Calculated properties

amorphous SiO2 with 4.1 OH per nm², reaction [C4H7O2]* + MoCl5 → Cl* + [C4H7O2]MoCl4 at a full inhibitor layer of butanoic acid (bound by nPrCOOH + OH* → C4H7O2* + H2O; 3.4 per nm²), less one molecule per cell,, 1.45 nm² cell, gas at 10 Pa by transition-state theory on r2SCAN+rVV10 (remark: not checked against measurements; one patch of a glass that a learned potential made; the slab has a lower form; with estimated vibrations) => log10(net TOF / s⁻¹) at 250 °C, without competing reactions -8.3, log10(net TOF / s⁻¹) at 400 °C, without competing reactions -6.6, log10(net TOF / s⁻¹) at 550 °C, without competing reactions -5.5